Simulation summary

According to r2SCAN+rVV10 with HSE06 band edges, the Te vacancy in tetragonal AgCuAl2Te4 (I-42m) has a unpaired electrons (charge 0) of 0.00 and a unpaired electrons (charge -1) of 1.

According to r2SCAN, the (112) surface plane of tetragonal yttrium palladium borocarbide (YPd2B2C) (I4/mmm) (top layer B, then YPd2C) has a work function of 4.11 eV.

According to DD-RSH-CAM, Ga substituting for Ge in monoclinic GeSb4S7 (P21/m) has a transition level above valence band (+1/-1) of 1.06 eV and a transition level below conduction band (+1/-1) of 0.54 eV.

At the r2SCAN level, trigonal MnCoGe(0001) (P3m1) (top layer Ge, then Co, Mn and Ge) shows a work function of 4.64 eV.

At the r2SCAN level, monoclinic KSi2P3(11-1) (C2/c) (top layer 2 P, then Si and 2 P) shows a surface energy of 0.71 J/m2.

At the r2SCAN level, a dilute solid solution of strontium in cubic WMo (Fd-3m) (remark: it replaces Mo; with a chemical potential of 0.0 eV for the replaced atom) shows a heat of solution from its element of 5.50 eV.

At the HSE06 level, a H interstitial defect in rhombohedral Li7TaO6 (R3) shows a transition level above valence band (+1/-1) of 4.37 eV and a transition level below conduction band (+1/-1) of 1.73 eV.

According to HSE06, triclinic CaSn2O5(110) (P-1) (top layer O, then 2 O, from the bulk band edges) has an electron affinity of 4.26 eV.